DFT results

We ran HSE06 on r²SCAN+rVV10 geometries on GaN, layered hexagonal, buckling suppressed by constraint, cation-site dopants Zn (37.5%) and W (12.5%) (stress-free, one quasi-random Ga24Zn18W6N48 cell) (remark: not checked against measurements; an electronic state is unsure) and found that its E_VBM − E_VBM(wurtzite), aligned at the anions is -0.35 eV and its E_CBM − E_CBM(wurtzite), aligned at the anions is -0.24 eV.
We ran HSE06 on r²SCAN+rVV10 geometries on sphalerite-type ZnO with La occupying 4.17% of the cation sublattice and compensating vacancies occupying 2.08% of it (stress-free, one quasi-random Zn45La2O48 cell) (remark: not checked against measurements) and found that its E_VBM − E_VBM(wurtzite), aligned at the anions is 0.01 eV and its E_CBM − E_CBM(wurtzite), aligned at the anions is -0.11 eV.